- β-Si3N4(0001) with surface densities of 6.0 nm⁻² for NH2 and 6.0 nm⁻² for NH, band of the wag of NH2 bonded to Hf and Si (mixed with the twist of NH2 bonded to Hf and Si; antisymmetric Si-N stretch of N bonded to Hf and two Si; the 2nd highest in wavenumber of 4 such; one mode per cell) at the reacting site after the step N-H* + HfI4 → N-HfI3* + HI, 1.5 nm² cell: rev-vdW-DF2 (remark: such values missed their lab check in r2SCAN+rVV10; the product may have lower forms) harmonic wavenumber 1014 cm-1